At the r²SCAN level, SrAlSiH (P3m1) shows a density of 3.12 g/cm³ and a cohesive energy of 3.62 eV/atom.

At the r2SCAN+rVV10 level, La3O3TeI (P4/nmm) shows a density of 6.31 g/cm³, an energy above competing phases of 0 meV/atom and a cohesive energy of 6.40 eV/atom.

At the r2SCAN+rVV10 level, La3GaSbN3 (P6_3/m) (spin-paired calculation) shows a density of 6.43 g/cm³ and a cohesive energy of 5.31 eV/atom.

According to r2SCAN+U, Ac2MnPtO6 (P21/c) has a density of 9.87 g/cm³ and an energy above competing phases of 23 meV/atom.

According to r²SCAN, KVO3·H2O (Pnma) has a density of 2.59 g/cm³, an energy above competing phases of 13 meV/atom and a cohesive energy of 4.66 eV/atom.

According to r²SCAN, Li5TiN3 (Imm2) has a density of 2.44 g/cm³, an energy above competing phases of -106 meV/atom and a cohesive energy of 3.98 eV/atom. Experimentally, Li5TiN3 (cubic, Ia-3) has a density of 2.3 g/cm³.

At the GGA-PBE level, orthorhombic VPO4 (Cmcm) shows a density of 3.66 g/cm³, an energy above competing phases of -6 meV/atom and a cohesive energy of 5.77 eV/atom.

At the GGA-PBE level, BaSr2V2O8 (R-3m) shows a density of 4.63 g/cm³, an energy above competing phases of 1 meV/atom and a cohesive energy of 6.02 eV/atom.

At the r2SCAN+U level, CaNiO2 (R-3m) shows a density of 4.88 g/cm³.

At the r²SCAN level, YFe2H6 (P4/nmm) shows a density of 4.85 g/cm³, an energy above competing phases of 165 meV/atom, a cohesive energy of 3.22 eV/atom and a states at Fermi level of 0.13 per eV per atom.

According to r²SCAN, Cu2ZrCl6 (C2/m) has a density of 3.15 g/cm³ and a cohesive energy of 3.80 eV/atom.

At the r2SCAN+U+rVV10 level, K3CrF6 (Fm-3m) shows a density of 2.89 g/cm³ and an energy above competing phases of 30 meV/atom.

At the r²SCAN level, PdBe2 (Fm-3m) shows a density of 5.49 g/cm³, a cohesive energy of 3.86 eV/atom and a states at Fermi level of 0.31 per eV per atom.

At the r2SCAN+rVV10 level, NaFe4S4 (P2/m) shows a density of 3.54 g/cm³, an energy above competing phases of 33 meV/atom and a cohesive energy of 4.31 eV/atom.

At the GGA-PBE level, SiO2 (C2/c) shows a density of 2.42 g/cm³, an energy above competing phases of 10 meV/atom and a cohesive energy of 6.38 eV/atom. Experimentally, SiO2 (phase not stated) has a cohesive energy of 6.41 eV per atom. Experimentally, SiO2 (α-tridymite) has a density of 2.27 g/cm³ (298 K).

According to r2SCAN+rVV10, elpasolite Cs2NaLaCl6 has a density of 3.29 g/cm³, an energy above competing phases of 17 meV/atom and a cohesive energy of 4.01 eV/atom. Experiment gives Cs2NaLaCl6 (elpasolite, Fm-3m) a density of 3.26 g/cm³ (single crystal, Ce-doped).

According to GGA-PBE, Rb2CuMnO4 (I-4) has a density of 4.37 g/cm³ and a cohesive energy of 4.09 eV/atom.

At the r²SCAN level, PbHfF7 (Pm) shows a density of 5.86 g/cm³, an energy above competing phases of 65 meV/atom and a cohesive energy of 4.92 eV/atom.

According to r²SCAN, Be4In3Al5S16 (P-4) has a density of 2.97 g/cm³, an energy above competing phases of 13 meV/atom and a cohesive energy of 4.24 eV/atom.

According to r²SCAN, Zr6Ta4N5 (Amm2) has a density of 10.13 g/cm³, a cohesive energy of 7.28 eV/atom and a states at Fermi level of 0.462 per eV per atom.

According to r²SCAN, TaCuAlH (P4/nmm) has a density of 9.96 g/cm³, a cohesive energy of 4.59 eV/atom and a states at Fermi level of 0.10 per eV per atom.

According to r²SCAN, alpha-Mg3Sb2 has a density of 4.01 g/cm³, an energy above competing phases of 21 meV/atom and a cohesive energy of 2.54 eV/atom. Measurements on Mg3Sb2 (P-3m1) find a density of 4.01 g/cm³ (α, calculated from X-ray cell).

At the r²SCAN level, GeTa2Te4 (P2_1/c) shows a density of 8.04 g/cm³, an energy above competing phases of -64 meV/atom, a cohesive energy of 4.55 eV/atom and a states at Fermi level of 0.03 per eV per atom.

According to r2SCAN+rVV10, Rb2Ag2CrS4 (Ibam) has a density of 4.33 g/cm³, an energy above competing phases of 36 meV/atom and a cohesive energy of 3.51 eV/atom.

According to r²SCAN, ScIr3B (Pm-3m) has a density of 15.05 g/cm³, a cohesive energy of 7.02 eV/atom and a states at Fermi level of 0.417 per eV per atom.

At the r²SCAN level, Na2ZrCl6 (P321) shows a density of 2.43 g/cm³, an energy above competing phases of -35 meV/atom and a cohesive energy of 3.87 eV/atom. As measured, Na2ZrCl6 (P-3m1) has a density of 2.34 g/cm³.

At the r2SCAN+U+rVV10 level, Rb2MnPdBr6 (P4/mbm) shows a density of 4.68 g/cm³ and an energy above competing phases of 15 meV/atom.

At the r²SCAN level, LiTiO2 (Fd-3m) shows a density of 4.00 g/cm³, an energy above competing phases of 38 meV/atom, a cohesive energy of 5.82 eV/atom and a states at Fermi level of 0.34 per eV per atom. Experiment gives LiTiO2 (Fm-3m) a density of 3.8 g/cm³ (powder, cubic, disordered Li and Ti).

According to r2SCAN+rVV10, TlSbS2 (R-3m) has a density of 6.36 g/cm³, an energy above competing phases of 45 meV/atom and a cohesive energy of 3.20 eV/atom. When TlSbS2 (weissbergite, P-1) is measured, the density is 5.79 g/cm³.

According to GGA-PBE, RbCa2Ta3O10 (P4/mmm) has a density of 6.08 g/cm³, an energy above competing phases of 26 meV/atom and a cohesive energy of 6.64 eV/atom.

According to r²SCAN, Ga2Sn5S11 (P-3m1) has a density of 4.21 g/cm³, an energy above competing phases of 77 meV/atom, a cohesive energy of 3.54 eV/atom and a states at Fermi level of 0.12 per eV per atom.

At the GGA-PBE level, Ta2OsB2 (P4/mnc) (spin-paired calculation) shows a density of 15.86 g/cm³, a cohesive energy of 8.08 eV/atom and a states at Fermi level of 0.41 per eV per atom.